Simulation summary

o-hafnium(IV) oxide (Pca2_1, No. 29), (Mg_Hf + v_O) complex, charge -1, spin 1/2, on the O site with 3 Hf at a mean 2.10 Å, about C1 symmetry, nucleus: O with 2 Hf at 2.00 to 2.08 Å and 1 Mg at 2.12 Å, 3.18 Å from the atom with the most spin by DD-PBE0 on HSE06 geometries (remark: the electron may be partly the host's own) -> ¹⁷O hyperfine coupling (A_xx + A_yy + A_zz)/3 -23.1 MHz, ¹⁷O anisotropic hfi parameter (A∥ − a)/2 -3.09 MHz, Voronoi atomic spin population ρ 0.041 electrons